Computed values

When a neutral Pt monovacancy (V_Pt) in triclinic Zn₄Pt₄Mg₅ (P1̄) (26-atom supercell) is calculated with AM05, the electronic DOS in a window of about ±0.4 eV centered on the Fermi energy is 0.298 states/eV per atom.

When Li substituting for Mg in MgAuAg3 (C2/c) (1 in 6) is calculated with GGA-PBEsol, the electronic DOS in a window of about ±0.4 eV centered on the Fermi energy is 0.264 states/eV per atom.

When a neutral Ta monovacancy (V_Ta) (site 1 of 5) in monoclinic Ta₇HfC₈ (P2/m) (32-atom supercell) is calculated with OFR2, the electronic DOS in a window of about ±0.4 eV centered on the Fermi energy is 0.289 states/eV per atom.

When As substituting for Ge (next to 3 Ge and 1 Sn) in Sn3Ge2 (Cm) (1 in 12) is calculated with LDA, the electronic DOS in a window of about ±0.4 eV centered on the Fermi energy is 0.134 states/eV per atom.

We ran GGA-PBEsol on a neutral As vacancy (next to 4 Ga and 2 In) in In4Ga3As2Sb5 (P1) (28-atom cell) and found that its electronic DOS in a window of about ±0.4 eV centered on the Fermi energy is 0.455 states/eV per atom.

We ran r²SCAN on Pt substituting for Rh in B2 RhAl (Pm-3m) (1 in 16) and found that its electronic DOS in a window of about ±0.4 eV centered on the Fermi energy is 0.361 states/eV per atom.

We ran BLYP on a neutral Sb monovacancy (V_Sb) (8-fold site) in tetragonal SnHf₂Sb₃ (P4̄m2) (24-atom supercell) and found that its electronic DOS in a window of about ±0.4 eV centered on the Fermi energy is 0.443 states/eV per atom.

When substitutional Ir on the Co site (Ir_Co) (8-fold site) in tetragonal Ga₄Co₃Mn (P4/mmm) (sublattice concentration 1/12) is calculated with GAM (remark: doubtful: the cells may be in different spin or electronic states, so their differences needn't come from the stated change), the electronic DOS in a window of about ±0.4 eV centered on the Fermi energy is 0.556 states/eV per atom, the spin polarisation near the Fermi level is -6.86 % and the net spin magnetisation per cell is 9.583 μ_B.

When substitutional Zr on the Nb site (Zr_Nb) in tetragonal Nb₄O₅ (P4₂/nmc) (sublattice concentration 1/16) is calculated with optPBE-vdW, the electronic DOS in a window of about ±0.4 eV centered on the Fermi energy is 0.326 states/eV per atom.

We ran r²SCAN on a neutral Sn monovacancy (V_Sn) in tetragonal BiSn₄In₁₀ (I4/m) (30-atom supercell) (remark: doubtful) and found that its electronic DOS in a window of about ±0.4 eV centered on the Fermi energy is 0.370 states/eV per atom.

When CaZn3Ge2 (C2/m) is calculated with GGA-PBEsol, the electronic DOS in a window of about ±0.4 eV centered on the Fermi energy is 0.247 states/eV per atom, the shear modulus (VRH average) is 17.76 GPa, the VRH-averaged elastic modulus E is 48.73 GPa, the isotropic Poisson ratio (VRH) is 0.372, the longitudinal acoustic velocity (polycrystalline average) is 3.876 km s⁻¹ and the v_t (polycrystal) is 1.752 km s⁻¹.

We ran r2SCAN+SOC on B substituting for C in Mo5Ge3C (P63/mcm) (1 in 4) and found that its electronic DOS in a window of about ±0.4 eV centered on the Fermi energy is 0.705 states/eV per atom.

When a neutral N vacancy (next to 2 Ti and 4 W) in TiW3N4 (Imm2) (32-atom cell) is calculated with HSEsol, the electronic DOS in a window of about ±0.4 eV centered on the Fermi energy is 0.280 states/eV per atom.

When Rh substituting for Ti in ZrTiSe4 (P2/m) (25% Rh) is calculated with r2SCAN+D3(BJ)-ATM, the electronic DOS in a window of about ±0.4 eV centered on the Fermi energy is 0.256 states/eV per atom.

When hexagonal AuCr₄GeC₂ (P6̄m2) is calculated with GGA-PBEsol, the electronic DOS in a window of about ±0.4 eV centered on the Fermi energy is 0.996 states/eV per atom.

We ran GGA-PBEsol on orthorhombic BiIn₃Te₄ (Pmmn) and found that its electronic DOS in a window of about ±0.4 eV centered on the Fermi energy is 0.469 states/eV per atom.